[r²SCAN molecular dynamics] hydrogen-terminated silicon (100) in the 2×1 reconstruction (one H at each end of every dimer), one impact of a neutral 15 eV Ar atom, normal incidence, aimed at a point 0.1 Å from the middle of the widest gap between the top atoms, trajectory passing 1.91 Å from a Si atom 1.2 Å below the top and 0.15 Å from a Si atom 2.5 Å below the top, slab at 0 K, depth measured down from the host's highest atom, negative above it (remark: one trajectory, not a mean): projectile depth after 50.3 fs = 0.86 angstrom, projectile depth after 59.1 fs = 1.08 angstrom, projectile depth after 142.7 fs = 1.01 angstrom, projectile depth after 268.1 fs = 0.24 angstrom, projectile depth after 382.5 fs = -1.46 angstrom, projectile depth after 448.5 fs = -2.70 angstrom
[r²SCAN molecular dynamics] hydroxylated monoclinic HfO2(001), with 7.6 bridging OH per nm², after adding 7.6 HF per nm², one impact of a neutral 50 eV Ar atom, incident along the normal, aimed at a point 0.1 Å from the highest Hf atom, on a line that passes 0.70 Å from F at the top and 1.99 Å from H at the top, slab at 0 K, depths below the host's highest atom, negative above it (remark: one trajectory, not a mean): projectile depth after 0.8 fs = -3.19 angstrom, projectile depth after 5 fs = -2.54 angstrom, projectile depth after 9.2 fs = -1.89 angstrom, projectile depth after 13.4 fs = -1.27 angstrom, projectile depth after 16.1 fs = -0.93 angstrom, projectile depth after 19.1 fs = -0.62 angstrom